crystal	case	method	remark	result
In-Ga-Zn oxide (amorphous, 1:4:1 metal atomic ratio)	O atom (bonded to 3 Ga at 1.86 to 1.96 Å), pristine structure from quench run 5	r2SCAN with semicore states	such values missed their lab check; a learned potential made the glass	C_Q(¹⁷O) 6.10 MHz
amorphous gallium-zinc oxide (2:1 Ga:Zn)	O atom (bonded to 2 Ga and 2 Zn; 3.15 Å from the defect) at interstitial H (charge +1; as a hydroxyl; nearest metals Zn at 2.4 Å, Ga at 2.5 Å, Ga at 2.8 Å, Ga at 2.8 Å and Ga at 2.9 Å)	r2SCAN	such values missed their lab check; a learned potential made the glass; includes a lasting rearrangement of the glass; the sign means little, as η is near 1	C_Q(¹⁷O) 4.00 MHz; EFG asymmetry parameter η 0.91
amorphous In-Ga-Zn oxide (In:Ga:Zn = 2:3:1)	O atom (bonded to 1 In and 2 Ga; 3.40 Å from the defect) at an O vacancy (charge 0; the missing O was bonded to 1 In and 2 Ga; nearest metals Ga at 1.6 Å, In at 1.7 Å, Ga at 2.8 Å, Ga at 3.2 Å and Ga at 3.6 Å)	LAK on r2SCAN geometries	such values missed their lab check; a learned potential made the glass; includes a lasting rearrangement of the glass	C_Q(¹⁷O) 3.97 MHz
amorphous indium-gallium oxide (1:5 In:Ga)	O atom (bonded to 3 Ga; to 4 Ga without the defect; 2.99 Å from the defect) at an O vacancy holding one H (charge -1; as H on metal; the missing O was bonded to 1 In and 2 Ga; nearest metals Ga at 1.6 Å, Ga at 2.0 Å, In at 2.2 Å, Ga at 3.3 Å and Ga at 3.3 Å)	LAK on r2SCAN geometries	such values missed their lab check; a learned potential made the glass; metals trap two of the electrons, and in HSE06 such forms are almost never as stable as charge +1	C_Q(¹⁷O) 2.82 MHz
amorphous In-Ga-Zn oxide (In:Ga:Zn = 3:1:1)	O atom (bonded to 2 In and 1 Ga; 1.89 Å from the defect) at interstitial H (charge -1; as a hydroxyl; nearest metals Zn at 2.4 Å, In at 2.6 Å, Ga at 2.6 Å, In at 2.7 Å and In at 2.9 Å)	LAK on r2SCAN geometries	such values missed their lab check; a learned potential made the glass; metals trap two of the electrons, and in HSE06 such forms are almost never as stable as charge +1; includes a lasting rearrangement of the glass	C_Q(¹⁷O) 5.28 MHz
a-InGaZnO4 cooled at a rate of 3 × 10¹² K/s	O atom (bonded to 1 In, 1 Ga and 2 Zn; 2.90 Å from the defect) at an O vacancy holding one H (charge +1; as H on metal; the missing O was bonded to 1 In, 1 Ga and 1 Zn; nearest metals Ga at 1.9 Å, Zn at 1.9 Å, In at 2.2 Å, Ga at 3.5 Å and Ga at 3.5 Å)	HSE06 on r2SCAN geometries	such values missed their lab check; a learned potential made the glass	C_Q(¹⁷O) -1.30 MHz
In-Ga-Zn oxide (amorphous, 4:1:1 metal atomic ratio)	O atom (bonded to 4 In; 2.82 Å from the defect) at interstitial H (charge -1; as a hydroxyl; nearest metals Zn at 2.5 Å, In at 2.5 Å, In at 2.7 Å, In at 2.8 Å and In at 3.0 Å)	LAK on r2SCAN geometries	such values missed their lab check; a learned potential made the glass; metals trap two of the electrons, and in HSE06 such forms are almost never as stable as charge +1; includes a lasting rearrangement of the glass	C_Q(¹⁷O) 4.23 MHz
amorphous gallium-zinc oxide (1:2 Ga:Zn)	O atom (bonded to 4 Zn; 2.66 Å from the defect) at interstitial H (charge -1; as H on metal; nearest metals Zn at 1.7 Å, Zn at 1.8 Å, Zn at 1.9 Å, Zn at 2.6 Å and Zn at 3.3 Å)	LAK on r2SCAN geometries	such values missed their lab check; a learned potential made the glass; usually not the lowest form at this charge	C_Q(¹⁷O) 2.47 MHz
amorphous In-Ga-Zn oxide (In:Ga:Zn = 1:1:4)	O atom (of a hydroxyl; neighbours Zn at 1.98 Å (which has 3 O), Zn at 2.01 Å (4 O), Zn at 2.15 Å (5 O); H at 1.002 Å; 1.0 Å from the defect) at interstitial H (charge -1; as a hydroxyl; nearest metals Zn at 2.3 Å, Zn at 2.7 Å, Zn at 2.7 Å, Ga at 2.8 Å and In at 2.8 Å)	r2SCAN	such values missed their lab check; a learned potential made the glass; metals trap two of the electrons, and in HSE06 such forms are almost never as stable as charge +1; includes a lasting rearrangement of the glass	C_Q(¹⁷O) -3.67 MHz; EFG asymmetry parameter η 0.64
In-Ga-Zn oxide (amorphous, 1:3:2 metal atomic ratio)	O atom (bonded to 2 Ga and 1 Zn; 1.96 Å from the defect) at interstitial H (charge -1; as a hydroxyl; nearest metals Zn at 2.6 Å, Zn at 2.7 Å, Ga at 2.7 Å, In at 2.8 Å and Ga at 2.9 Å)	r2SCAN	such values missed their lab check; a learned potential made the glass; metals trap two of the electrons, and in HSE06 such forms are almost never as stable as charge +1	C_Q(¹⁷O) 5.20 MHz; EFG asymmetry parameter η 0.46
amorphous In-Zn oxide (In:Zn = 1:3)	O atom (bonded to 4 Zn; 3.01 Å from the defect) at interstitial H (charge -1; as H on metal; nearest metals Zn at 1.6 Å, Zn at 1.9 Å, In at 2.2 Å, Zn at 3.0 Å and Zn at 3.1 Å)	r2SCAN	such values missed their lab check; a learned potential made the glass; usually not the lowest form at this charge	C_Q(¹⁷O) -1.87 MHz; EFG asymmetry parameter η 0.56
In-Ga-Zn oxide (amorphous, 3:1:2 metal atomic ratio)	O atom (bonded to 2 In and 2 Zn; 3.64 Å from the defect) at an O vacancy with one H 2.8 Å away (charge -1; as H on metal; the missing O was bonded to 1 In, 1 Ga and 2 Zn; the metals nearest to the vacant site are Ga at 1.5 Å, In at 1.8 Å, Zn at 2.7 Å, Zn at 2.9 Å and Zn at 3.0 Å)	r2SCAN	such values missed their lab check; a learned potential made the glass; it may ionize in a larger cell; metals trap two of the electrons, and in HSE06 such forms are almost never as stable as charge +1; the sign means little, as η is near 1	C_Q(¹⁷O) 2.24 MHz; EFG asymmetry parameter η 0.94
amorphous-phase In2O3	O atom (bonded to 3 In; 3.88 Å from the defect) at interstitial H (charge -1; as a hydroxyl; nearest metals In at 2.3 Å, In at 2.6 Å, In at 2.7 Å, In at 2.9 Å and In at 3.0 Å)	HSE06 on r2SCAN geometries	such values missed their lab check; a learned potential made the glass; metals trap two of the electrons, and in HSE06 such forms are almost never as stable as charge +1; includes a lasting rearrangement of the glass; the sign means little, as η is near 1	C_Q(¹⁷O) 4.25 MHz
amorphous indium-gallium oxide (1:1 In:Ga)	O atom (bonded to 2 In and 1 Ga; 3.51 Å from the defect) at interstitial H (charge -1; as H on metal; nearest metals In at 1.8 Å, In at 2.2 Å, In at 2.5 Å, Ga at 3.0 Å and Ga at 3.2 Å)	r2SCAN	such values missed their lab check; a learned potential made the glass; usually not the lowest form at this charge	C_Q(¹⁷O) 4.59 MHz; EFG asymmetry parameter η 0.66
amorphous gallium-zinc oxide (5:1 Ga:Zn)	O atom (bonded to 3 Ga; 3.38 Å from the defect) at an O vacancy with one H 2.2 Å away (charge -1; as H on metal; the missing O was bonded to 2 Ga and 1 Zn; the metals nearest to the vacant site are Ga at 1.6 Å, Ga at 1.7 Å, Zn at 2.4 Å, Ga at 3.0 Å and Ga at 3.1 Å)	HSE06 on r2SCAN geometries	such values missed their lab check; a learned potential made the glass; metals trap two of the electrons	C_Q(¹⁷O) 5.09 MHz
amorphous In-Zn oxide (In:Zn = 2:1)	O atom (bonded to 3 In and 1 Zn at 2.08 to 2.50 Å), defect-free, quenched sample 5	r2SCAN with semicore states	such values missed their lab check; a learned potential made the glass	C_Q(¹⁷O) 3.52 MHz
In-Ga-Zn oxide (amorphous, 1:3:6 metal atomic ratio)	O atom (bonded to 1 In, 1 Ga and 2 Zn; 2.49 Å from the defect) at interstitial H (charge -1; as H on metal; nearest metals Zn at 1.7 Å, Ga at 1.9 Å, Ga at 2.8 Å, In at 2.8 Å and Zn at 2.9 Å)	r2SCAN	such values missed their lab check; a learned potential made the glass; usually not the lowest form at this charge	C_Q(¹⁷O) -2.13 MHz; EFG asymmetry parameter η 0.76
amorphous Ga2O3	O atom (bonded to 4 Ga; to 3 Ga without the defect; 3.95 Å from the defect) at an O vacancy holding one H (charge +1; as H on metal; the missing O was bonded to 3 Ga; nearest metals Ga at 1.8 Å, Ga at 2.2 Å, Ga at 2.3 Å, Ga at 3.1 Å and Ga at 3.6 Å)	LAK on r2SCAN geometries	such values missed their lab check; a learned potential made the glass; the sign means little, as η is near 1	C_Q(¹⁷O) -2.18 MHz
amorphous indium-zinc oxide (5:1 In:Zn)	O atom (bonded to 3 In and 1 Zn at 2.02 to 2.32 Å), pristine structure from quench run 5	r2SCAN with semicore states	such values missed their lab check; a learned potential made the glass	C_Q(¹⁷O) -1.74 MHz
amorphous Ga-Zn oxide (Ga:Zn = 1:1)	O atom (bonded to 1 Ga and 3 Zn; 3.42 Å from the defect) at an O vacancy (charge +2; the missing O was bonded to 2 Ga and 1 Zn; nearest metals Ga at 1.7 Å, Ga at 2.0 Å, Zn at 2.3 Å, Ga at 2.6 Å and Ga at 2.7 Å)	r2SCAN	such values missed their lab check; a learned potential made the glass	C_Q(¹⁷O) -3.22 MHz; EFG asymmetry parameter η 0.77
In-Ga-Zn oxide (amorphous, 2:1:3 metal atomic ratio)	O atom (bonded to 4 In; 3.62 Å from the defect) at an O vacancy holding one H (charge +1; as H on metal; the missing O was bonded to 1 In and 2 Zn; nearest metals Zn at 1.8 Å, In at 2.0 Å, Zn at 2.6 Å, Zn at 3.4 Å and Zn at 3.4 Å)	LAK on r2SCAN geometries	such values missed their lab check; a learned potential made the glass	C_Q(¹⁷O) -3.18 MHz
In-Ga-Zn oxide (amorphous, 3:2:1 metal atomic ratio)	O atom (bonded to 2 In and 1 Ga; 2.58 Å from the defect) at interstitial H (charge +1; as a hydroxyl; nearest metals In at 2.6 Å, In at 2.7 Å, In at 2.7 Å, Ga at 2.8 Å and In at 3.0 Å)	HSE06 on r2SCAN geometries	such values missed their lab check; a learned potential made the glass	C_Q(¹⁷O) 3.67 MHz
amorphous indium-gallium oxide (2:1 In:Ga)	O atom (bonded to 1 In and 2 Ga; 2.60 Å from the defect) at interstitial H (charge +1; as a hydroxyl; nearest metals Ga at 2.2 Å, Ga at 2.5 Å, In at 2.7 Å, In at 2.8 Å and Ga at 2.8 Å)	r2SCAN	such values missed their lab check; a learned potential made the glass	C_Q(¹⁷O) -4.28 MHz; EFG asymmetry parameter η 0.89
amorphous indium-zinc oxide (1:2 In:Zn)	O atom (bonded to 4 Zn; to 1 In and 4 Zn without the defect; 2.50 Å from the defect) at an O vacancy (charge +2; the missing O was bonded to 3 Zn; nearest metals Zn at 2.1 Å, Zn at 2.2 Å, Zn at 2.8 Å, Zn at 2.8 Å and Zn at 3.2 Å)	LAK on r2SCAN geometries	such values missed their lab check; a learned potential made the glass	C_Q(¹⁷O) -1.60 MHz
amorphous indium-zinc oxide (1:5 In:Zn)	O atom (bonded to 1 In and 3 Zn; 2.98 Å from the defect) at an O vacancy holding one H (charge -1; as H on metal; the missing O was bonded to 1 In and 3 Zn; nearest metals Zn at 1.9 Å, Zn at 2.0 Å, Zn at 2.1 Å, In at 2.6 Å and Zn at 3.1 Å)	HSE06 on r2SCAN geometries	such values missed their lab check; a learned potential made the glass; metals trap two of the electrons, and in HSE06 such forms are almost never as stable as charge +1	C_Q(¹⁷O) -2.17 MHz
amorphous indium-gallium oxide (1:2 In:Ga)	O atom (bonded to 2 In and 1 Ga; 3.79 Å from the defect) at interstitial H (charge -1; as a hydroxyl; nearest metals In at 2.5 Å, In at 2.5 Å, Ga at 2.5 Å, Ga at 2.6 Å and In at 2.6 Å)	r2SCAN	such values missed their lab check; a learned potential made the glass; metals trap two of the electrons, and in HSE06 such forms are almost never as stable as charge +1	C_Q(¹⁷O) 4.98 MHz; EFG asymmetry parameter η 0.60
amorphous In-Ga-Zn oxide (In:Ga:Zn = 5:1:3)	O atom (bonded to 2 In and 2 Zn; 2.65 Å from the defect) at an O vacancy holding two H (charge 0; as two H on metals; the missing O was bonded to 2 In, 1 Ga and 1 Zn; nearest metals Zn at 2.1 Å, Ga at 2.1 Å, In at 2.2 Å, In at 2.3 Å and In at 3.4 Å)	LAK on r2SCAN geometries	such values missed their lab check; a learned potential made the glass	C_Q(¹⁷O) 2.13 MHz
In-Ga-Zn oxide (amorphous, 10:1:1 metal atomic ratio)	O atom (bonded to 3 In; 1.73 Å from the defect) at interstitial H (charge -1; as a hydroxyl; nearest metals In at 2.7 Å, In at 2.8 Å, In at 2.8 Å, In at 3.0 Å and In at 3.0 Å)	HSE06 on r2SCAN geometries	such values missed their lab check; a learned potential made the glass; metals trap two of the electrons, and in HSE06 such forms are almost never as stable as charge +1; includes a lasting rearrangement of the glass	C_Q(¹⁷O) 3.43 MHz
In-Ga-Zn oxide (amorphous, 1:2:1 metal atomic ratio)	O atom (bonded to 1 In and 2 Ga; 2.84 Å from the defect) at an O vacancy holding two H (charge 0; as two H on metals; the missing O was bonded to 1 In, 1 Ga and 1 Zn; nearest metals Zn at 1.8 Å, Ga at 2.1 Å, In at 2.6 Å, Ga at 3.1 Å and Ga at 3.2 Å)	HSE06 on r2SCAN geometries	such values missed their lab check; a learned potential made the glass	C_Q(¹⁷O) 5.84 MHz
In-Ga-Zn oxide (amorphous, 2:1:2 metal atomic ratio)	O atom (bonded to 2 In, 1 Ga and 1 Zn; 2.62 Å from the defect) at interstitial H (charge -1; as H on metal; nearest metals Zn at 1.7 Å, Zn at 1.8 Å, In at 3.0 Å, Ga at 3.0 Å and In at 3.2 Å)	HSE06 on r2SCAN geometries	such values missed their lab check; a learned potential made the glass; usually not the lowest form at this charge	C_Q(¹⁷O) 3.89 MHz
amorphous indium-gallium oxide (3:1 In:Ga)	O atom (bonded to 4 In at 2.14 to 2.25 Å), pristine structure from quench run 5	r2SCAN with semicore states	such values missed their lab check; a learned potential made the glass	C_Q(¹⁷O) -1.51 MHz